Mo₂SiAs in P-6m2
functional: DFT-PBEsol
modulus of rigidity: 120 GPa
E-modulus: 301 GPa

MgZn₃O₄ (magnesium zinc oxide) in P-4m2, temperature: 300, grain: 20
functional: Boltzmann equation in PET-MAD, on a structure that the potential relaxed and DFT didn't
orientationally averaged lattice thermal conductivity κ_lat with grain-boundary scattering (d = 20 nm, T = 300 K, ML potential, BTE): 8.50 W/mK

RbInSn3Ge2 in Pc
functional: DFT-r2SCAN
magnetic moment per atom: 0.00 Bohr magnetons per atom

LiAl2F7 in C2/c
functional: DFT-r2SCAN
magnetic moment per atom: 0.00 Bohr magnetons per atom

LiNbWO₆ (lithium niobium tungsten oxide) in R3
functional: DFT-r2SCAN
maximum thickness-extensional electromechanical coupling k_t²: 48.0 %
highest longitudinal piezoelectric charge constant: 99.7 pC/N
highest longitudinal piezoelectric stress constant: 6.31 C/m²
largest transverse piezoelectric stress coefficient e31,f of a film clamped in plane: 7.72 C/m²
highest longitudinal piezoelectric g constant: 94.4 mV m/N
maximum piezoelectric energy-harvesting FOM (e31,f)²/(ε_0ε_r): 88.4 GPa

Zr₂Nb₃C₄O in R-3m
functional: DFT-PBEsol
modulus of rigidity: 167 GPa
E-modulus: 415 GPa

Ni₂Al₂GeSi in Pnma
functional: DFT-r2SCAN
width of the hyperbolic energy window: 0.00 eV
chroma C*: 13
CIELAB lightness: 64
a* (+ red, − green): 0.00
b* (yellowness/blueness): -13
plasma energy (minimum over polarisation directions): 5.55 eV

Fe-Co-Rh compound Fe₂CoRh in P4/mmm
functional: DFT-r2SCAN
modulus of rigidity: 94 GPa
E-modulus: 245 GPa

Hf5OsGe3 in P63/mcm
functional: DFT-PBEsol
ΔEf: -0.54 eV atom⁻¹

β-CdTeO₃, temperature: 300
functional: DFT-r2SCAN
τ_4ph⁻¹/τ_tot⁻¹ for heat-carrying modes (r2SCAN-BTE, T = 300 K): 14.9 %
Λ50 at room temperature (phonon BTE, r2SCAN): 11.4 nm

CrIrF₆ (chromium iridium fluoride) in R-3
functional: r2SCAN+U
theoretical density: 6.29 g cm⁻³
energy above the convex hull of competing phases: 10 meV/atom

Ho₁₃Cr₅Sb₆O₄₂ in P-1
functional: r2SCAN+U
remark: 4f moments left out; the magnetic order is undecided
magnetic moment per atom: 0.23 Bohr magnetons per atom